Calculated properties

With DFT-PBEsol, we obtain for an ultrathin sheet of TiSeTe (in the HfSeTe lattice) a DOS within ~0.2 eV of EF of 0.265 states/eV per atom.
With DFT (r2SCAN), we obtain for cubic platinum monogermanide (PtGe) in F-43m (pressure: 4 GPa) a DOS within ~0.2 eV of EF of 0.398 states/eV per atom, a mean magnitude of the group velocity on the Fermi surface of 10.02 10⁵ m/s, a C11 of 130.5 GPa, a C12 of 135.6 GPa and a C44 of -7.46 GPa.
Calculations on orthorhombic TaMoCo2 in Cmmm (shear strain of +2.4% between the [001] and [100] directions) with DFT-PBEsol (remark: doubtful: the k-mesh, or the interpolation on it, may be too coarse) yield a DOS within ~0.2 eV of EF of 0.931 states/eV per atom and a mean magnitude of the group velocity on the Fermi surface of 3.946 10⁵ m/s.
With DFT (LDA), we obtain for orthorhombic MnCoB2 in Pmn2_1 (under uniaxial strain of +1% in the [100] direction) a DOS within ~0.2 eV of EF of 0.603 states/eV per atom, a spin polarization around the Fermi energy of -37.56 % and a maximum atom-resolved spin moment of 1.484 μB.
Calculations on orthorhombic ordered Zr0.5Ti0.5Cu in Amm2 (under biaxial strain of +0.8% in the (100) plane) with DFT-PBEsol yield a DOS within ~0.2 eV of EF of 1.159 states/eV per atom, a mean magnitude of the group velocity on the Fermi surface of 1.959 10⁵ m/s, an E(ε) − E(0) of 0.741 meV per atom and an average in-plane stress (tensile positive) of 1.363 GPa.
With DFT-PBE, we obtain for hexagonal ordered Ta0.5Nb0.5C in P-6m2 a DOS within ~0.2 eV of EF of 0.457 states/eV per atom and a mean magnitude of the group velocity on the Fermi surface of 5.808 10⁵ m/s.
Calculations on MnP-type nickel monosilicide (under biaxial strain of -3% in the (001) plane) with rSCAN yield a DOS within ~0.2 eV of EF of 0.290 states/eV per atom.
Calculations on monoclinic TaMo2WAs6 in Cm (under uniaxial strain of +3% in the [010] direction) with revPBE yield a DOS within ~0.2 eV of EF of 0.407 states/eV per atom.